DFT results

- Mo2O6TiV [R3]: mBEEF computed band gap 0.00 eV
- AgSnSr [P-62m]: HSE06 hybrid DFT computed band gap 0.00 eV
- La3Lu2O9Y [P3m1]: HSEsol computed band gap 5.29 eV
- Cs2AuSb [Cmcm]: DD-r2SCANH computed band gap 1.93 eV
- Mo3Ir2Ni [P-6m2]: vdW-DF-cx computed band gap 0.00 eV
- ordered AgInS0.5Te1.5 [C2]: HSEsol computed band gap 0.95 eV
- C3Hf2Ta2 [C2/m]: SG4 computed band gap 0.00 eV
- Rb2ReCl6 [Fm-3m], on the lattice of K2ReCl6: r2SCAN meta-GGA computed band gap 1.69 eV
- Ga2Y3Zn [I4/mmm], under biaxial strain of +1.5% in the (001) plane: GGA-PBEsol computed band gap 0.00 eV
- ordered Ga0.2Al0.8As [I-4m2], +2% uniaxial deformation along [110]: HSE06 hybrid DFT computed band gap 2.02 eV
- Ge2NbNi [P4/nmm], FM state: r2SCAN meta-GGA computed band gap 0.00 eV
- PrMnTiSn2 [I-4m2]: PBEsol+SOC (remark: doubtful) computed band gap 0.00 eV